Simulation summary

r2SCAN meta-GGA gives hexagonal AlTiSi in P-62m, no. 189 (keeping the ScAlSi lattice) a room-temperature resistivity of 147.7 micro-ohm cm.